Ta2WCP (Cmcm) by r2SCAN => density 14.45 g/cm³, energy above competing phases 167 meV/atom, cohesive energy 7.50 eV/atom, states at Fermi level 0.53 per eV per atom